Calculated properties

With DFT (PBE), we obtain for the (001) surface of monoclinic GaAlO3 [C2/m] (16.7 Å film) (remark: doubtful: it includes the strain energy of another functional's geometry) a surface formation energy of 1.33 J/m2.

With LAK, we obtain for rock-salt lead selenide (remark: doubtful: it includes the strain energy of another functional's geometry) a heat of formation of -0.68 eV/atom. Experiment gives PbSe (Fm-3m) a formation enthalpy of -102.9 kJ/mol, or -0.5332 eV/atom (298 K).

With PET-OMat-S (machine-learned potential), we obtain for a neutral Co-site vacancy in B20 cobalt monosilicide [P213] (32-atom supercell, Si-rich conditions) a formation energy E_f of 0.28 eV.

Calculations on P substituting for S (site 2 of 4) in Cs6ZnSnS6 [Cm] (1 in 12) with HSE06@PBE yield a calculated widest band gap in the vicinity of the Fermi level of 1.614 eV, a calculated highest occupied to lowest unoccupied eigenvalue gap of 1.040 eV, a net μ_spin per cell of 1 μB and a max. atomic spin moment ms of 0.244 μB.

Calculations on W4GaS8(001) [F-43m] (t_film = 14.7 Å) with DFT (PBEsol) yield an average DOS within approximately ±0.2 eV of the Fermi level of 0.483 states/eV per atom.

Calculations on ReCrO6 [P4/mmm] with PBE+U (remark: doubtful) yield an average DOS within approximately ±0.4 eV of the Fermi level of 0.288 states/eV per atom.

Calculations on ordered Zr0.5Ti0.5Ge(11-20) [P-6m2] (t_film = 5.9 Å) with DFT (PBEsol) yield an average DOS within approximately ±0.2 eV of the Fermi level of 0.706 states/eV per atom.

Calculations on a film, in (0001) orientation, of nickel (~10 Å thick, outermost Ni replaced by Au) with r2SCAN meta-GGA yield an average DOS within approximately ±0.2 eV of the Fermi level of 0.927 states/eV per atom, a degree of spin polarisation around EF of -71.66 % and a max. atomic spin moment ms of 0.750 μB.

Calculations on the (311) surface of CoCu2 [Fm-3m] (8.2 Å film) with DFT (PBEsol) (remark: doubtful: the cells may differ in a second way, such as a distortion that only some of them made, so their differences needn't come from the stated change) yield a work function φ of 4.42 eV.

Calculations on a neutral Ta vacancy in TiTaCN [R3m] (28-atom cell) with RPBE yield an average DOS within approximately ±0.4 eV of the Fermi level of 0.278 states/eV per atom.

With PW91, we obtain for antiperovskite Sr3PbO [Pm-3m] a calculated band gap Eg of 0.00 eV.

Calculations on NiAs-type chromium monotelluride(10-10) (t_film = 10.5 Å) with DFT (PBEsol) yield a work function φ of 4.55 eV.